According to r2SCAN, a free-standing 2D crystal of SnGeSb$_{4}$Te$_{8}$ (space group Cm) (1 monolayer) (remark: doubtful: it includes the strain energy of another functional's geometry) has a ΔE$_{f}$ of -0.11 eV per atom. According to LDA, a neutral N-site vacancy (site 4 of 4) in InSc$_{2}$N$_{3}$ (space group P$\bar{3}$m1) (36-atom host supercell) has a theoretical HOMO-LUMO energy gap ΔE$_{HL}$ of 0.000 eV. According to BLYP, an Al dopant on a Si site in CoMoSi (space group F$\bar{4}$3m) (12.5% Al-doped) (remark: doubtful: the average over energy may be far from the value at the Fermi level itself, and can even change the other way) has a density of states within about 0.4 eV of the Fermi energy of 0.992 states/eV per atom and a spin polarization ratio near the Fermi energy of 29.19 %. According to r²SCAN+D3(BJ)-ATM, neutral Ga on the Sc site (site 2 of 2) in GaInSc$_{2}$O$_{6}$ (space group Cm) (30-atom supercell, referenced to the pure elements) has a defect formation energy of 4.49 eV. According to PBEsol, a neutral Te-site vacancy (next to 3 Mo) in TaMoTe$_{4}$ (space group P$\bar{6}$m2) (24-atom supercell, referenced to the pure elements) (remark: doubtful: it includes the strain energy of another functional's geometry) has a defect formation energy of 3.15 eV. According to PBE+D3(BJ), a free-standing 2D crystal of Mo$_{2}$S$_{3}$Se (space group Cm) (1 monolayer) has a theoretical E$_{g}$ (direct) of 1.686 eV. According to PBEsol, Pt$_{3}$Pd$_{3}$SiGe$_{2}$ (space group Pm) has a mass per unit volume of 13.46 g/cm^3, a mean nearest-neighbour (NN) spacing of 2.466 angstrom, a unit-cell edge length a of 6.493 angstrom, a b-axis length of 3.575 angstrom, a lattice parameter c of 6.566 angstrom and a lattice parameter β (conventional cell) of 119.3 degrees. According to PBE, the (100) surface of YNi2Si2 (space group I4/mmm) (6.0 Å film) has a surface formation energy of 1.79 J/m².